Simulation summary

transition-state theory on HSE06-D3(BJ)//r2SCAN+rVV10 run on amorphous HfO2 with 6.7 OH per nm², tricarbonyl(trimethylenemethane)ruthenium adsorbed, 1.19 nm² cell (remark: not checked against measurements; one patch of a glass that a learned potential made) finished: molecular desorption activation energy from the local Arrhenius slope at 250 °C = 0.96 eV, log10(k_des/s⁻¹) for molecular desorption at 150 °C = 5.6, log10(k_des/s⁻¹) for molecular desorption at 250 °C = 7.8, log10(k_des/s⁻¹) for molecular desorption at 350 °C = 9.2, log10(k_des/s⁻¹) for molecular desorption at 450 °C = 10.3
transition-state theory on rev-vdW-DF2//r2SCAN+rVV10 run on a-Ta₂O₅ (4.7 OH/nm²), bis(ethylcyclopentadienyl)ruthenium adsorbed on a full inhibitor layer of ethanol (bound by EtOH + OH* → C2H5O* + H2O; 4.7 per nm²), less one molecule per cell,, simulation cell cross-section 1.27 nm² (remark: not checked against measurements; one patch of a glass that a learned potential made; the slab has a lower form; with estimated vibrations) finished: molecular desorption activation energy from the local Arrhenius slope at 250 °C = 0.60 eV, log10(k_des/s⁻¹) for molecular desorption at 150 °C = 11.1, log10(k_des/s⁻¹) for molecular desorption at 250 °C = 12.5
transition-state theory on ωB97M-V//r2SCAN+rVV10 run on a-SiO₂ (4.1 OH/nm²), trimethylgallium adsorbed, simulation cell cross-section 1.45 nm² (remark: not checked against measurements; one patch of a glass that a learned potential made; the slab has a lower form) finished: molecular desorption activation energy from the local Arrhenius slope at 250 °C = 0.68 eV, log10(k_des/s⁻¹) for molecular desorption at 150 °C = 9.8, log10(k_des/s⁻¹) for molecular desorption at 250 °C = 11.4, log10(k_des/s⁻¹) for molecular desorption at 350 °C = 12.4, log10(k_des/s⁻¹) for molecular desorption at 450 °C = 13.1
transition-state theory on rev-vdW-DF2//r2SCAN+rVV10 run on amorphous Si₃N₄ with 4.3×10¹⁴ cm⁻² NH₂ and 4.3×10¹⁴ cm⁻² NH, dimethylbis(methylcyclopentadienyl)hafnium adsorbed on a full inhibitor layer of acetylacetone (enol) (bound by Hacac + NH2* → C5H7O2* + NH3; 3.4 per nm²), simulation cell cross-section 1.16 nm² (remark: not checked against measurements; one patch of a glass that a learned potential made; the slab has a lower form; with estimated vibrations) finished: molecular desorption activation energy from the local Arrhenius slope at 250 °C = 0.58 eV, log10(k_des/s⁻¹) for molecular desorption at 150 °C = 11.5, log10(k_des/s⁻¹) for molecular desorption at 250 °C = 12.8
transition-state theory on optB88-vdW//r2SCAN+rVV10 run on clean TiSi₂(001) with the C54 structure, HfCl4 adsorbed on a full inhibitor layer of butanal (bound by butanal → C4H7O* + H*; 3.8 per nm²), simulation cell cross-section 1.57 nm² (remark: not checked against measurements; the inhibitors move aside, over an unknown barrier; the slab has a lower form; with estimated vibrations) finished: molecular desorption activation energy from the local Arrhenius slope at 250 °C = 1.50 eV, log10(k_des/s⁻¹) for molecular desorption at 150 °C = -0.2, log10(k_des/s⁻¹) for molecular desorption at 250 °C = 3.2, log10(k_des/s⁻¹) for molecular desorption at 350 °C = 5.5
transition-state theory on rev-vdW-DF2//r2SCAN+rVV10 run on hydroxylated ZrO₂(1̄11) in the monoclinic phase, with 4.5 bridging OH/nm², tricarbonyl(trimethylenemethane)ruthenium adsorbed on a full inhibitor layer of (dimethylamino)trimethylsilane (bound by SiMe3(NMe2) + H* → SiC3H9* + C2H7N; 3.0 per nm²), less one molecule per cell,, simulation cell cross-section 1.33 nm² (remark: not checked against measurements; with estimated vibrations) finished: molecular desorption activation energy from the local Arrhenius slope at 250 °C = 0.65 eV, log10(k_des/s⁻¹) for molecular desorption at 150 °C = 9.7, log10(k_des/s⁻¹) for molecular desorption at 250 °C = 11.2, log10(k_des/s⁻¹) for molecular desorption at 350 °C = 12.2
transition-state theory on r2SCAN+rVV10 run on bare (110) face of molybdenum, tetrakis(dimethylamido)hafnium adsorbed on a full inhibitor layer of aniline (bound by aniline → C6H6N* + ½ H2; 2.6 per nm²), simulation cell cross-section 1.54 nm² (remark: not checked against measurements; with estimated vibrations) finished: molecular desorption activation energy from the local Arrhenius slope at 250 °C = 0.78 eV, log10 of the pre-exponential for desorption of the adsorbed molecule without reaction, in s⁻¹, at 250 °C = 19.1, log10(k_des/s⁻¹) for molecular desorption at 150 °C = 9.8, log10(k_des/s⁻¹) for molecular desorption at 250 °C = 11.6, log10(k_des/s⁻¹) for molecular desorption at 350 °C = 12.8
transition-state theory on rev-vdW-DF2//r2SCAN+rVV10 run on bare amorphous Al2O3, tetrakis(ethylmethylamido)hafnium adsorbed, 1.11 nm² cell (remark: this method missed its lab check on desorption; crowded by its periodic images; includes a rearrangement of the surface; one patch of a glass that a learned potential made) finished: molecular desorption activation energy from the local Arrhenius slope at 250 °C = 3.93 eV, log10(k_des/s⁻¹) for molecular desorption at 150 °C = -22.4, log10(k_des/s⁻¹) for molecular desorption at 250 °C = -13.5, log10(k_des/s⁻¹) for molecular desorption at 350 °C = -7.4, log10(k_des/s⁻¹) for molecular desorption at 450 °C = -3.1
transition-state theory on r2SCAN+rVV10 run on a-MoO₃ with 4.1 OH/nm² (Mo native oxide model), tricarbonyl(1,3-cyclohexadiene)ruthenium adsorbed, simulation cell cross-section 1.46 nm² (remark: not checked against measurements; an electron probably moves on adsorption; one patch of a glass that a learned potential made) finished: molecular desorption activation energy from the local Arrhenius slope at 250 °C = 0.89 eV, log10 of the pre-exponential for desorption of the adsorbed molecule without reaction, in s⁻¹, at 250 °C = 18.2, log10(k_des/s⁻¹) for molecular desorption at 150 °C = 7.5, log10(k_des/s⁻¹) for molecular desorption at 250 °C = 9.5, log10(k_des/s⁻¹) for molecular desorption at 350 °C = 10.9, log10(k_des/s⁻¹) for molecular desorption at 450 °C = 11.9
transition-state theory on HSE06-D3(BJ)//r2SCAN+rVV10 run on Cu₂O(100) with 5.6 bridging OH per 100 Å² (model for the native oxide on copper), MoCl5 adsorbed on a full inhibitor layer of (dimethylamino)trimethylsilane (bound by SiMe3(NMe2) + H* → SiC3H9* + C2H7N; 2.8 per nm²), less one molecule per cell,, simulation cell cross-section 1.43 nm² (remark: not checked against measurements; its electronic state is in doubt; with estimated vibrations) finished: molecular desorption activation energy from the local Arrhenius slope at 400 °C = 2.14 eV, log10(k_des/s⁻¹) for molecular desorption at 250 °C = -4.1, log10(k_des/s⁻¹) for molecular desorption at 400 °C = 0.6, log10(k_des/s⁻¹) for molecular desorption at 550 °C = 3.5
transition-state theory on HSE06-D3(BJ)//r2SCAN+rVV10 run on Si(100)-(2×1) with two H per dimer, one on each dimer atom, bis(ethylbenzene)molybdenum adsorbed, simulation cell cross-section 1.18 nm² (remark: not checked against measurements; a structure isn't fully relaxed; an electron probably moves on adsorption; crowded by its periodic images) finished: molecular desorption activation energy from the local Arrhenius slope at 250 °C = 0.78 eV, log10(k_des/s⁻¹) for molecular desorption at 150 °C = 8.4, log10(k_des/s⁻¹) for molecular desorption at 250 °C = 10.2, log10(k_des/s⁻¹) for molecular desorption at 350 °C = 11.4, log10(k_des/s⁻¹) for molecular desorption at 450 °C = 12.3
transition-state theory on r2SCAN+rVV10 run on bare (111) face of copper, (cyclopentadienyl)tris(dimethylamido)hafnium adsorbed on a full inhibitor layer of butyl(dimethylamino)dimethylsilane (bound by SiMe2(nBu)(NMe2) → SiC8H20N* + ½ H2; 1.3 per nm²), simulation cell cross-section 1.48 nm² (remark: not checked against measurements; with estimated vibrations) finished: molecular desorption activation energy from the local Arrhenius slope at 250 °C = 0.82 eV, log10 of the pre-exponential for desorption of the adsorbed molecule without reaction, in s⁻¹, at 250 °C = 19.1, log10(k_des/s⁻¹) for molecular desorption at 150 °C = 9.3, log10(k_des/s⁻¹) for molecular desorption at 250 °C = 11.2, log10(k_des/s⁻¹) for molecular desorption at 350 °C = 12.4